First-principles data

Crystal	Space group	System	Method	¹⁴N principal hyperfine coupling constant (smallest in magnitude) [MHz]	Principal component of A(¹⁴N) with the second-largest magnitude [MHz]	Largest-magnitude principal value of the ¹⁴N hyperfine tensor [MHz]	Core spin-polarisation contribution to the ¹⁴N Fermi contact term [MHz]
beta-silicon nitride	P6_3/m	interstitial Fe, charge 0, spin 1, about S6 symmetry, nucleus: N with 3 Si at 1.74 to 1.75 Å, 2.48 Å from the atom with the most spin, mean of 6 alike	HSE06	1.24	1.29	3.39	-0.23
Si2N2O	Cmc21	F on O's site next to a vacancy of Si, charge -2, spin 1/2, about C1 symmetry, nucleus: N with 2 Si at 1.62 Å, 3.11 Å from the atom with the most spin	HSE06	6.60	6.65	11.4	-1.35
2H-aluminum nitride	-	Ge replacing N, charge 0, spin 1/2, about C1 symmetry, nucleus: N with 4 Al at 1.88 to 1.91 Å, 3.14 Å from the atom with the most spin, mean of 2 alike	HSE06	9.45	9.50	20.5	-3.50
hexagonal boron nitride	-	complex of the B vacancy and the N vacancy, at the measured lattice, charge -1, spin 1/2, about C2v symmetry, nucleus: N with 3 B at 1.43 to 1.47 Å, 2.49 Å from the atom with the most spin, mean of 2 alike	HSE06	5.89	5.92	9.31	-0.93
wurtzite gallium nitride	P6_3mc	complex of B replacing Ga and the Ga vacancy, charge -2, spin 1/2, about C1 symmetry, nucleus: N with 1 B at 1.60 Å and 2 Ga at 1.99 to 2.00 Å, with the most spin	HSE06	-1.60	-2.65	117	-40.7